crystal & symmetry & theory & volume [Å³/atom] \\
\hline
ThTcCl & R-3m & r2SCAN+rVV10 & 25.8 \\